First-principles data

compound  symmetry  system  method  remark  result
Hf3P  I-4  -  OFR2  doubtful: it includes the strain energy of another functional's geometry  formation energy per atom -0.81 eV atom⁻¹
Cr2Pt6B  Fm-3m  (111) surface plane, film thickness 4.6 Å  DFT (PBEsol)  -  calculated band-gap energy 0.00 eV